First-principles data

[r2SCAN+rVV10] monoclinic Ba6Sb2I3Br [C2/m]: plasma frequency = 2.68 eV, rms Fermi velocity = 5.51 ×10⁵ m/s, resistivity times mean free path = 39.7 ×10⁻¹⁶ Ω m², lowest plasma frequency = 2.51 eV, highest plasma frequency = 2.79 eV, resistivity times mean free path along best axis = 36.8 ×10⁻¹⁶ Ω m²
[r2SCAN] Hf4TiPd [P4/mmm]: plasma frequency = 3.16 eV, rms Fermi velocity = 2.64 ×10⁵ m/s, resistivity times mean free path = 14.8 ×10⁻¹⁶ Ω m², lowest plasma frequency = 2.81 eV, highest plasma frequency = 3.33 eV, resistivity times mean free path along best axis = 13.1 ×10⁻¹⁶ Ω m²
[r2SCAN] tetragonal V4MoSn [P4/mmm]: plasma frequency = 2.55 eV, rms Fermi velocity = 2.43 ×10⁵ m/s, resistivity times mean free path = 20.7 ×10⁻¹⁶ Ω m², lowest plasma frequency = 1.50 eV, highest plasma frequency = 2.94 eV, resistivity times mean free path along best axis = 15.9 ×10⁻¹⁶ Ω m²
[r2SCAN] ZnGaAl5 [P4/mmm]: plasma frequency = 9.51 eV, rms Fermi velocity = 12.5 ×10⁵ m/s, resistivity times mean free path = 7.17 ×10⁻¹⁶ Ω m², lowest plasma frequency = 8.71 eV, highest plasma frequency = 9.89 eV, resistivity times mean free path along best axis = 6.71 ×10⁻¹⁶ Ω m²
[r2SCAN] monoclinic CrAs4 [C2/c]: plasma frequency = 2.21 eV, rms Fermi velocity = 3.20 ×10⁵ m/s, resistivity times mean free path = 35.0 ×10⁻¹⁶ Ω m², lowest plasma frequency = 1.80 eV, highest plasma frequency = 2.41 eV, resistivity times mean free path along best axis = 30.2 ×10⁻¹⁶ Ω m²
[r2SCAN] hexagonal Zr3Rh3Zn2 [P63/mcm]: plasma frequency = 3.86 eV, rms Fermi velocity = 3.73 ×10⁵ m/s, resistivity times mean free path = 13.3 ×10⁻¹⁶ Ω m², lowest plasma frequency = 3.14 eV, highest plasma frequency = 4.99 eV, resistivity times mean free path along best axis = 8.22 ×10⁻¹⁶ Ω m²
[r2SCAN] tetragonal YSc5Al4 [P4/mmm]: plasma frequency = 2.40 eV, rms Fermi velocity = 2.74 ×10⁵ m/s, resistivity times mean free path = 25.7 ×10⁻¹⁶ Ω m², lowest plasma frequency = 1.65 eV, highest plasma frequency = 2.69 eV, resistivity times mean free path along best axis = 20.8 ×10⁻¹⁶ Ω m²
[r2SCAN] monoclinic Y2Zr4Ga3C3 [C2/c]: plasma frequency = 2.70 eV, rms Fermi velocity = 3.97 ×10⁵ m/s, resistivity times mean free path = 27.4 ×10⁻¹⁶ Ω m², lowest plasma frequency = 1.58 eV, highest plasma frequency = 3.23 eV, resistivity times mean free path along best axis = 19.6 ×10⁻¹⁶ Ω m²
[r2SCAN] trigonal Mg6Rh2Pd [P-3m1]: plasma frequency = 4.88 eV, rms Fermi velocity = 8.03 ×10⁵ m/s, resistivity times mean free path = 17.5 ×10⁻¹⁶ Ω m², lowest plasma frequency = 4.20 eV, highest plasma frequency = 5.19 eV, resistivity times mean free path along best axis = 15.8 ×10⁻¹⁶ Ω m²
[r2SCAN] tetragonal CaAg4 [I4/m]: plasma frequency = 6.22 eV, rms Fermi velocity = 9.27 ×10⁵ m/s, resistivity times mean free path = 12.2 ×10⁻¹⁶ Ω m², lowest plasma frequency = 6.13 eV, highest plasma frequency = 6.26 eV, resistivity times mean free path along best axis = 12.0 ×10⁻¹⁶ Ω m²
[r2SCAN] orthorhombic Pd6Pt5Sn [Cmmm]: plasma frequency = 4.91 eV, rms Fermi velocity = 3.56 ×10⁵ m/s, resistivity times mean free path = 8.65 ×10⁻¹⁶ Ω m², lowest plasma frequency = 4.40 eV, highest plasma frequency = 5.39 eV, resistivity times mean free path along best axis = 7.53 ×10⁻¹⁶ Ω m²
[r2SCAN] Sc3GaB4 [Pmmm]: plasma frequency = 4.02 eV, rms Fermi velocity = 5.25 ×10⁵ m/s, resistivity times mean free path = 17.1 ×10⁻¹⁶ Ω m², lowest plasma frequency = 3.36 eV, highest plasma frequency = 4.93 eV, resistivity times mean free path along best axis = 11.2 ×10⁻¹⁶ Ω m²
[r2SCAN+rVV10] tetragonal CuNiTe2 [P-4m2]: plasma frequency = 4.90 eV, rms Fermi velocity = 5.28 ×10⁵ m/s, resistivity times mean free path = 11.0 ×10⁻¹⁶ Ω m², lowest plasma frequency = 4.36 eV, highest plasma frequency = 5.15 eV, resistivity times mean free path along best axis = 9.87 ×10⁻¹⁶ Ω m²
[r2SCAN] orthorhombic La4CoPd3 [Pmm2]: plasma frequency = 2.92 eV, rms Fermi velocity = 3.46 ×10⁵ m/s, resistivity times mean free path = 21.5 ×10⁻¹⁶ Ω m², lowest plasma frequency = 2.73 eV, highest plasma frequency = 3.09 eV, resistivity times mean free path along best axis = 20.4 ×10⁻¹⁶ Ω m²
[r2SCAN] tetragonal Y2HfAg [P4/mmm]: plasma frequency = 3.60 eV, rms Fermi velocity = 3.63 ×10⁵ m/s, resistivity times mean free path = 14.7 ×10⁻¹⁶ Ω m², lowest plasma frequency = 3.17 eV, highest plasma frequency = 3.79 eV, resistivity times mean free path along best axis = 12.9 ×10⁻¹⁶ Ω m²
[r2SCAN] hexagonal Ba2Mg6Sn3 [P-62m]: plasma frequency = 2.08 eV, rms Fermi velocity = 3.82 ×10⁵ m/s, resistivity times mean free path = 45.6 ×10⁻¹⁶ Ω m², lowest plasma frequency = 1.48 eV, highest plasma frequency = 2.94 eV, resistivity times mean free path along best axis = 23.6 ×10⁻¹⁶ Ω m²